In2Cu2TeSeS2 (P1) / PBEsol+U (remark: doubtful: it includes the strain energy of another functional's geometry) / ΔE_mix vs. P1 CuInSeS and P1 CuInTeS 4.283 meV atom⁻¹